Q: What does HSE06 on r2SCAN geometries give for an In atom (neighbours O at 2.09, 2.15, 2.18, 2.20, 2.25 and 2.26 Å; nearest metal Ga at 2.79 Å; 4.91 Å from the defect) at an O vacancy with one H 2.4 Å away (charge 0; as H on metal; the missing O was bonded to 2 In and 1 Zn; the metals nearest to the vacant site are In at 1.9 Å, In at 2.3 Å, Zn at 2.4 Å, In at 3.2 Å and Zn at 3.3 Å) in low-density amorphous InGaZnO4 (5.53 g/cm³) (remark: not checked against measurements; a learned potential made the glass; this method's Ga and In couplings were 30 to 70% too small in two measured radicals; the isotropic part lacks core polarization; this form is never the stable one in HSE06)?
A: The isotropic ¹¹⁵In HFCC is 70.2 MHz, the principal ¹¹⁵In hyperfine coupling constant of least magnitude is 69.1 MHz, the ¹¹⁵In A-tensor principal value (middle by absolute value) is 69.7 MHz and the A_max(¹¹⁵In) (hyperfine principal value of largest magnitude) is 71.7 MHz.